According to PET-MAD-S 1.6 (machine-learned potential), CaAl$_2$S$_4$ (I422) has a Hill shear modulus of 25.01 GPa, a VRH Young's modulus of 62.81 GPa, a c$_{11}$ of 57.17 GPa, a c$_{12}$ of 33.31 GPa, a c$_{13}$ of 19.15 GPa and a c$_{33}$ of 146.5 GPa.
At the PET-OMat-S+D3(BJ) (machine-learned potential) level, TaMnCoAl (F-43m) shows a Hill shear modulus of 136.1 GPa, a VRH Young's modulus of 339.1 GPa, a c$_{11}$ of 406.7 GPa, a c$_{12}$ of 129.6 GPa, a c$_{44}$ of 134.5 GPa and a Poisson's ratio (Voigt–Reuss–Hill average) of 0.245.
At the PET-OMat-S (machine-learned potential) level, Au$_4$Li (I4/mmm) shows a Hill shear modulus of 17.04 GPa, a VRH Young's modulus of 48.04 GPa, a c$_{11}$ of 134.3 GPa, a c$_{12}$ of 77.17 GPa, a c$_{13}$ of 84.25 GPa and a c$_{33}$ of 83.72 GPa.
At the MACE-MPA-0 (machine-learned potential) level, TlCdInI2Br4 (C2) shows a Hill shear modulus of 5.31 GPa, a VRH Young's modulus of 14.13 GPa, a max. Γ phonon freq. (computed cell) of 161.9 1/cm, a mixing energy relative to TlCdInBr$_6$ and TlCdInI$_6$ in the P312 structure of -3.580 meV per atom, a Poisson's ratio (Voigt–Reuss–Hill average) of 0.331 and an aggregate compressional wave velocity V$_P$ of 2.109 km/s.